Simulation summary

Task: estimate the r2SCAN+D4 result for H2Li4Te3 (P-3m1, No. 164).
Answer: magnetic moment 0.00 Bohr magnetons per atom

Q: What does r2SCAN+rVV10 give for the (001) face of Ge11N6Sr14 (Pmmn, No. 59)?
A: The surface energy σ is 0.83 J/m2.

Q: What does r2SCAN+U give for GeNi7O12 (P1, No. 1)?
A: The E_form is -1.13 eV atom⁻¹.

Q: What does TASK give for AlAs3In4Li2Se4 (I-4m2, No. 119)?
A: The calculated smallest vertical gap minus fundamental gap at the TASK level is 0.00 eV.

Q: What does r2SCAN+rVV10, averaged at 300 K give for SnP2Se3S3 (R3)?
A: The avg. m_h* is 0.85 m_0.

Task: estimate the DFT-r2SCAN result for NbTc4Si3 (I4/mcm).
Answer: mass density 8.59 g/cm³, E_coh per atom 6.15 eV atom⁻¹ and Fermi-level density of states 0.738 per eV per atom

Task: estimate the DFT-PBEsol result for Pd2Au3 (C2/m).
Answer: magnetic moment 0.00 Bohr magnetons per atom

Task: estimate the DFT-r2SCAN result for Ti2NbB6 (titanium niobium boride) (P6/mmm, No. 191).
Answer: electron-phonon resistivity at 300 K 5.6 μΩ·cm